Calculated properties

crystal & space group & system & functional & remark & result & lab value \\
\hline
NbTi$_{3}$Zr$_{2}$N$_{6}$ & P3m1 & Zr-site Bi (site 1 of 2), 1 in 8 & r2SCAN+SOC & - & substitution energy 8.22 eV & - \\
BaO (barium oxide) & P6$_{3}$/mmc & - & HSE & - & lattice constant a 4.522 Å; lattice constant c 5.572 Å; density 5.160 g/cm³; mean distance to the nearest neighbour 2.611 Å; shortest distance between two atoms 2.611 Å & BaO (Fm-3m): density = 5.992 g/cm³ \\
Al$_{5}$CuNi$_{2}$Ti$_{2}$ & P4/mbm & (1 0 0) surface, 4.3 Å film & HSE12 & - & work function 4.20 eV & - \\
CuNiSr$_{2}$ & - & (10$\bar{1}$0) slab, about 7 Å thick (on the ordered crystal's own axes) & GGA-PBEsol & - & lattice constant a 4.156 Å; lattice constant b 15.41 Å; mean distance to the nearest neighbour 2.645 Å; height between the outermost atoms 5.970 Å & - \\
AlRh$_{2}$Mn & Fm$\bar{3}$m & - & r²SCAN & - & lattice constant a 6.009 Å; density 8.809 g/cm³; mean distance to the nearest neighbour 2.602 Å; shortest distance between two atoms 2.602 Å & a = 6.022 Å (L2_1 Heusler) \\
Cu$_{3}$MnSr$_{2}$Ge$_{4}$ & C222 & Sr-site Y, 1 in 6 & GGA-PBEsol & - & density of states within about 0.4 eV of the Fermi level 0.413 states/eV per atom; spin polarisation near the Fermi level 12.80 %; largest spin moment on one atom 3.282 μB & - \\
LaMg$_{3}$ & P6$_{3}$/mmc & - & vdW-DF-C09 & doubtful: it includes the strain energy of another functional's geometry & formation energy -0.07 eV per atom & LaMg3 (Fm-3m): formation enthalpy = -53.6 kJ/mol \\
Co$_{2}$Zr$_{3}$Mg & P4/mmm & - & GGA-PBEsol & - & transverse speed of sound in a polycrystal 2.395 km/s; elastic Debye temperature 305.4 K & - \\
tetragonal double perovskite barium yttrium tantalate & - & - & HSE06+BSE & - & binding energy of the lowest direct exciton 0.626 eV; refractive index at 589 nm with excitons 2.197 & - \\
Sn$_{3}$HfO$_{8}$ & Immm & neutral H at an interstitial site, 24-atom cell, from the pure elements & GGA-PBEsol & - & formation energy 0.89 eV & - \\
ThAsS & P4/nmm & (1 0 0) surface, 4.0 Å film & r²SCAN & - & density of states within about 0.2 eV of the Fermi level 0.611 states/eV per atom & - \\
AgAu$_{2}$ & I4$_{1}$/amd & - & AM05 & - & density of states within about 0.4 eV of the Fermi level 0.313 states/eV per atom & - \\
Pd$_{2}$Si (palladium silicide) & P31m & Si-site Sb (site 2 of 2), 1 in 9 & r²SCAN & - & substitution energy 0.68 eV & - \\
In$_{2}$BaTe$_{4}$ & P4/nbm & (1 0 1) surface, 5.4 Å film & HSE & - & calculated band gap 2.39 eV & - \\
Mg$_{6}$SrGe$_{2}$ & P4/mmm & Ge-site Ga, 1 in 8 & r²SCAN & - & substitution energy 0.24 eV & - \\
CuAgBiO4 & P-1 & - & HSE03 & - & largest spin moment on one atom 0.671 μB & - \\